{"formula": "Se4Br2", "sg": "C2, No. 5", "xc": "diffusion Monte Carlo on cohesion (with LDA's fixed nodes)", "DMC atomization energy per atom [eV/atom]": 2.11}
{"formula": "SiI3", "sg": "R-3, No. 148", "xc": "diffusion Monte Carlo on cohesion (with LDA's fixed nodes)", "DMC atomization energy per atom [eV/atom]": 2.61}
{"formula": "BaBeSiO4", "sg": "P63", "xc": "diffusion Monte Carlo on cohesion (with LDA's fixed nodes)", "DMC atomization energy per atom [eV/atom]": 6.28}
{"formula": "Be3P2", "sg": "P42/nmc", "xc": "diffusion Monte Carlo on cohesion (with LDA's fixed nodes)", "DMC atomization energy per atom [eV/atom]": 3.66}
{"formula": "r-BS", "xc": "diffusion Monte Carlo on cohesion (with LDA's fixed nodes)", "DMC atomization energy per atom [eV/atom]": 4.93}
{"formula": "CsSrH3", "sg": "Pm-3m, No. 221", "xc": "diffusion Monte Carlo on cohesion (with LDA's fixed nodes)", "DMC atomization energy per atom [eV/atom]": 2.35}
{"formula": "rhombohedral Al4C3", "xc": "diffusion Monte Carlo on cohesion (with LDA's fixed nodes)", "DMC atomization energy per atom [eV/atom]": 5.50}
{"formula": "T2-MgAl2C2", "xc": "diffusion Monte Carlo on cohesion (with LDA's fixed nodes)", "DMC atomization energy per atom [eV/atom]": 4.92}
{"formula": "TeO2", "sg": "P2_1/c, No. 14", "xc": "diffusion Monte Carlo on cohesion (with LDA's fixed nodes)", "DMC atomization energy per atom [eV/atom]": 3.47, "expt.": "TeO2 (P41212): cohesive energy 3.57 eV per atom (heats of formation)"}
{"formula": "NaLiS", "sg": "P4/nmm", "xc": "diffusion Monte Carlo on cohesion (with LDA's fixed nodes)", "DMC atomization energy per atom [eV/atom]": 3.31}
{"formula": "Be23Si5N22", "sg": "Pm, No. 6", "xc": "diffusion Monte Carlo on cohesion (with LDA's fixed nodes)", "DMC atomization energy per atom [eV/atom]": 5.38}
{"formula": "Ba6SrBr14", "sg": "R-3, No. 148", "xc": "diffusion Monte Carlo on cohesion (with LDA's fixed nodes)", "DMC atomization energy per atom [eV/atom]": 4.16}
{"formula": "calcio-olivine (Ca2SiO4)", "xc": "diffusion Monte Carlo on cohesion (with LDA's fixed nodes)", "DMC atomization energy per atom [eV/atom]": 6.15}
{"formula": "Be13C5N2", "sg": "I-4m2, No. 119", "xc": "diffusion Monte Carlo on cohesion (with LDA's fixed nodes)", "DMC atomization energy per atom [eV/atom]": 5.02}
{"formula": "cubic BaZrO3", "sg": "Pm-3m", "xc": "diffusion Monte Carlo on cohesion (with LDA's fixed nodes)", "DMC atomization energy per atom [eV/atom]": 6.87}
{"formula": "TeSeO6", "sg": "R-3, No. 148", "xc": "diffusion Monte Carlo on cohesion (with LDA's fixed nodes)", "DMC atomization energy per atom [eV/atom]": 3.05}